Simulation summary

## Pd2Bi (space group No. 139)
DFT-PBE results
calculated density: 11.86 g/cm3
signed distance to the hull of all other phases (positive above): 29 meV/atom
cohesive energy (E_coh): 3.56 eV/atom
DOS at the Fermi level: 0.58 per eV per atom

## Mg3Pd4Ga (space group No. 229)
DFT-PBEsol results
V/N: 15 Å³/atom

## SrPdTl2 (space group No. 63)
DFT-r2SCAN results
net magnetic moment μ: 0.0 μB per atom

## Rb2TeO3 (space group No. 147)
DFT-r2SCAN results
calculated Kane parameter Ep for the transition across the lowest direct bandgap: 0.57 eV

## Mg2CdIn (space group No. 123)
DFT-r2SCAN results
r2SCAN square-wire resistivity ρ (w = 8 nm, T = 300 K): 14.6 uOhm cm

## RbSrSb (space group P4/nmm)
DFT-r2SCAN results
ε∞ (r2SCAN): 5.37

## Ba2CaCl6 (space group No. 189)
DD-r2SCANH with spin-orbit coupling results
excess of the smallest direct bandgap over the fundamental bandgap at the DD-r2SCANH level: 0.00 eV

## Zn4PdO5 (space group No. 131)
DFT-r2SCAN results
V/N: 12 Å³/atom

## LiSi2As3 (space group No. 9)
r2SCAN+D4 results
electron band mass: 0.33 mₑ

## Tl2PbSe3 (space group No. 139)
DFT-r2SCAN results
heat of formation: -0.4 eV/atom

## Rb2ThF6 (space group P-62m)
r2SCAN+rVV10 results
net magnetic moment μ: 0.0 μB per atom

## Zr2AlC MAX phase
DFT-r2SCAN results
heat of formation: -0.7 eV/atom

## Cu4HfTe4 (space group No. 215)
r2SCAN+rVV10 results
V/N: 24 Å³/atom

## inverse perovskite LiSrH3 (space group No. 221)
DFT-r2SCAN results
V/N: 11 Å³/atom

## ThNI (space group P4/nmm)
r2SCAN+D4 results
V/N: 26 Å³/atom

## Li2WO4 (space group No. 19)
DFT-r2SCAN results
net magnetic moment μ: 0.0 μB per atom

## TlPbF3 (space group R3c)
at 0 K, r2SCAN results
largest linear electro-optic coefficient at constant strain: 5.10 pm/V
clamped n³r along the optimal direction: 33.3 pm/V
highest ratio of constant-strain n³r to relative permittivity along the field: 1.86 pm/V

## WNiB2 (space group No. 51), (111)-oriented surface, no spin
DFT-r2SCAN results
surface energy: 2.4 J/m^2

## BiMnCrTe4 (space group No. 160)
r2SCAN+rVV10 results
net magnetic moment μ: 1.1 μB per atom

## LiHfNSe (space group No. 59)
r2SCAN+rVV10 results
net magnetic moment μ: 0.0 μB per atom

## CuAuAl2Te4 (space group No. 121)
the Wannier-Mott model (on r2SCAN's masses and permittivity) results
exciton binding energy Eb (Wannier–Mott model): 0.012 eV
a_exc (Wannier-Mott): 66.3 angstrom

## UOI4 (space group No. 87)
r2SCAN+D4 results
heat of formation: -1.3 eV/atom

## ZrTi2Ta2Sb (space group P4/mmm)
the learned potential PET-MAD, at its own relaxed structure and not DFT's results
equilibrium volume predicted by a machine-learned interatomic potential: 18.93 Å³/atom
MLIP formation energy (MLIP-relaxed structures): -0.134 eV/atom
ML-potential decomposition energy (negative if stable, all structures relaxed with the same potential): 242 meV/atom

## BiGeTe (space group P4/nmm)
DFT-r2SCAN results
calculated density: 7.65 g/cm3
signed distance to the hull of all other phases (positive above): 242 meV/atom
cohesive energy (E_coh): 2.72 eV/atom
DOS at the Fermi level: 0.38 per eV per atom

## Na2AlBS4 (space group No. 15)
r2SCAN+rVV10 results
calculated density: 2.33 g/cm3
signed distance to the hull of all other phases (positive above): 28 meV/atom
cohesive energy (E_coh): 4.21 eV/atom

## GaSCl (space group No. 62)
DFT-HSE06 results
calculated Eg (direct): 3.90 eV

## Fe6CN2 (space group No. 12)
DFT-r2SCAN results
calculated density: 6.93 g/cm3
signed distance to the hull of all other phases (positive above): 134 meV/atom
cohesive energy (E_coh): 4.96 eV/atom
DOS at the Fermi level: 0.53 per eV per atom

## scheelite LiLuF4
DD-r2SCANH with spin-orbit coupling results
calculated E_gap: 13.4 eV
measured: band gap 11.0 eV (scheelite)

## Rb6CdBr8F32 (space group No. 89)
r2SCAN+rVV10 results
signed distance to the hull of all other phases (positive above): 19 meV/atom

## In2TiS2 (space group No. 164)
r2SCAN+rVV10 results
net magnetic moment μ: 0.0 μB per atom

## BaTaS3 (space group No. 194)
r2SCAN+rVV10, for the best-conducting or the mean polarisation results
lowest plasmon resonance energy (max-conductivity or avg. polarization): 1.45 eV

## KLiMgS2 (space group No. 119)
DD-r2SCANH results
excess of the smallest direct bandgap over the fundamental bandgap at the DD-r2SCANH level: 0.27 eV